Simulation summary

Hf5TaC2 (P3m1, #156) / PET-MAD-S 1.6 (machine-learned potential) / elastic constant C44: 49.54 GPa / ν (Hill average): 0.258
BaIrCu (C2/m, #12), (100) slab, 10.6 Å thick film / rVV10 / electron work function: 2.84 eV
Ca3Sc2HfAs6 (C2/m, #12), neutral vacancy on the Sc sublattice, 36-atom supercell / DFT (r2SCAN) / average outward breathing displacement of the defect's nearest neighbours: -0.565 Å / greatest distance moved by any host atom: 1.825 Å
Mo8Ru (I4/mmm, #139), neutral vacancy on the Mo sublattice (next to 6 Mo and 2 Ru), 27-atom cell, Ru-rich growth conditions / DFT-PBEsol / formation energy E_f: 2.16 eV
enargite-type Cu3PSe4, substitutional Sn impurity at the P site, on 1 of 4 sublattice sites / DFT (r2SCAN) / lattice parameter a: 7.721 Å / b: 6.728 Å / c lattice constant: 6.439 Å / ⟨dNN⟩ (dopant site, 4-fold coordination): 2.545 Å / volume change per atom: 2.475 %
MgRh2Al (P4/mmm), (110) surface, 10.6 Å film / hybrid DFT (HSE06) (remark: doubtful: it includes the strain energy of another functional's geometry) / surface energy: 2.00 J m⁻²
MgAg2SnSe4 (I-4), Bi substituting for Sn, 1 in 4 / LDA+SOC / substitutional energy: 1.26 eV
Y8As3Te4Se (R-3m, #166), neutral vacancy on the As sublattice, 32-atom supercell / hybrid DFT (HSE06) / DOS near EF (about ±0.4 eV): 0.367 states/eV per atom
NbAu4 (I4/m, #87), (101) slab, 10.5 Å thick film / DFT-PBEsol / theoretical bandgap: 0.00 eV
Ba6Ni5O15 (R32, #155), substitutional Co impurity at the Ni site (site 2 of 3), on 1 of 5 sublattice sites / hybrid DFT (HSE06) (remark: doubtful: it includes the strain energy of another functional's geometry) / substitutional energy: -0.24 eV
CoPdZn2 (P4/mmm), (110) surface, 8.2 Å film / DFT (r2SCAN) / DOS near EF (about ±0.2 eV): 0.532 states/eV per atom / spin polarisation of the electronic states near the Fermi level: -21.66 % / largest local spin magnetic moment μ_spin: 1.969 μ_B
Pt8AgAu (P2/m) / PET-OMat-S (machine-learned potential) / S-wave velocity of the polycrystalline material: 1.523 km s⁻¹ / Debye temperature derived from elastic moduli: 203.9 K
GaAlS3 (Pnma, #62) / r²SCANh / theoretical largest gap near EF: 3.855 eV / theoretical energy gap between occupied and unoccupied states: 3.855 eV
BaSrCd2Hg2 (Imm2, #44) / hybrid DFT (HSE06) (remark: doubtful: it includes the strain energy of another functional's geometry) / E_f: -0.36 eV atom⁻¹
Y3ZnGa3Ge2 (P-62m, #189), (10-10) slab, 6.1 Å thick film / DFT (r2SCAN) / theoretical bandgap: 0.00 eV
La3IrPt2 (C2/m, #12), substitutional Fe impurity at the Pt site (site 1 of 2), on 1 of 12 sublattice sites / DFT-PBEsol / DOS near EF (about ±0.4 eV): 0.631 states/eV per atom / spin polarisation of the electronic states near the Fermi level: -7.99 % / total spin magnetic moment of the cell: 1.095 μ_B / largest local spin magnetic moment μ_spin: 1.818 μ_B